Simulation summary

According to OFR2, Pd1 Ta8 (#139) has a volume of 17.4 Å³ per atom. According to DFT (r2SCAN), ZrCoGa5 (P4/mmm) has a resistivity from phonons at 300 K (in the basal plane) of 13.39 μΩ cm, a resistivity from phonons at 300 K (along c) of 35.85 μΩ cm, an electron-phonon coupling constant λ of 0.373 and an electrons' mean free path at 300 K of 8.980 nm. According to DFT (PBEsol), In3GaN2As2 (Cm) (+1% biaxial strain in the (010) plane, other dimensions held) has an energy relative to the unstrained cell of 2.538 meV/atom and a mean in-plane stress, positive in tension of 2.023 GPa. According to optPBE-vdW, CaMgIn2 (Fm-3m) has a formation energy of -0.33 eV per atom. According to DFT (r2SCAN), Co1 In1 Si1 (#11) (+3% isotropic strain within the (010) plane) (remark: without LO-TO splitting) has a highest zone-center phonon frequency of 402 cm⁻¹. At the DFT (r2SCAN) level, Al1 In1 Te3 (#11) shows a formation energy of -0.46 eV per atom. According to DFT (LDA), ZnGeO₃ ilmenite has a formation energy of -1.92 eV per atom. At the r2SCAN+rVV10 level, BaNiSn3 (I4mm) shows a density of states within about 0.2 eV of the Fermi level of 0.358 states/eV per atom. At the DFT (PBEsol) level, ordered InP₀.₅Sb₀.₅ (#12) shows a density of 6.666 g/cm³, a mean distance to the nearest neighbour of 2.808 Å, a lattice constant a of 6.833 Å, a lattice constant b of 3.933 Å, a lattice constant c of 7.451 Å and a β of the conventional cell of 107.9 °. According to DFT (PBEsol), In3 Ti1 (#139) has a volume of 20.5 Å³ per atom. According to SCAN0, Be2Ge2PAs3 (C2) has a volume of 18.7 Å³ per atom. According to hybrid DFT (HSE06), Ga1 Ge3 Ni4 (#229) has a calculated band gap of 0.00 eV. At the EV93 level, Ag1 Fr2 I6 Mo1 (#225) shows a net magnetic moment of 0.30 μB per atom. According to hybrid DFT (HSE06), Cr5 Ti1 (#12) (-2.4% (010) biaxial strain, out-of-plane dimension fixed) has a density of states within about 0.2 eV of the Fermi level of 0.440 states/eV per atom, an energy relative to the unstrained cell of 23.92 meV/atom and a mean in-plane stress, positive in tension of -14.67 GPa. At the HSE12s+SOC level, PtAgIn6 (P-6m2) shows a calculated band gap of 0.00 eV. At the DFT (PBEsol) level, B2 Ba1 O6 Si1 (#148) shows a lowest optical phonon at the zone centre (negative if imaginary) of 113.1 cm⁻¹, a mean electronic relative permittivity of 3.207, a mean lattice thermal conductivity at 300 K of 7.110 W/(m K), a lattice thermal conductivity across the c axis at 300 K of 9.104 W/(m K), a lattice thermal conductivity along the c axis at 300 K of 3.123 W/(m K) and a mean lattice thermal conductivity at 300 K with a single isotope of each element of 7.173 W/(m K). At the DFT (r2SCAN) level, B1 In3 N7 Sc3 (#160) shows a calculated band gap of 0.85 eV. At the DFT (r2SCAN) level, C4 Ge1 Pb5 (#119) (remark: without LO-TO splitting) shows a highest zone-center phonon frequency of 510 cm⁻¹. According to r2SCAN0, Al4 N3 P1 (#6) has a volume of 12.3 Å³ per atom. At the DFT (PBEsol) level, Hf1 N3 Nb1 Ti1 (#149) shows an elastic constant C33 of 626.5 GPa, an elastic constant C44 of 161.8 GPa, a Poisson's ratio (Hill average) of 0.254, a longitudinal speed of sound in a polycrystal of 7.400 km/s, a transverse speed of sound in a polycrystal of 4.251 km/s and an elastic Debye temperature of 636.6 K. At the DFT (PBEsol) level, Pb1 Se4 Sr3 (#123) (+1% (001) biaxial strain, out-of-plane dimension fixed) shows an energy relative to the unstrained cell of 2.266 meV/atom and a mean in-plane stress, positive in tension of 1.198 GPa. According to DFT (r2SCAN), B2 C1 Hf3 (#139) has a resistivity from phonons at 300 K (in the basal plane) of 9.036 μΩ cm, a resistivity from phonons at 300 K (along c) of 9.634 μΩ cm, an electron-phonon coupling constant λ of 0.368 and an electrons' mean free path at 300 K of 10.49 nm. At the rVV10 level, Re3 S3 Se2 Te1 (#156) shows a net magnetic moment of 0.10 μB per atom. At the PBEsol+SOC level, Mo4 Ta1 Zr1 (#216) shows a density of states within about 0.2 eV of the Fermi level of 0.697 states/eV per atom.